DFT results

La2NiTiS5 (No. 36)
functional: r²SCAN
elastic stiffness constant C44: 29.5 GPa
elastic stiffness constant C55: 53.5 GPa
elastic stiffness constant C66: 43.9 GPa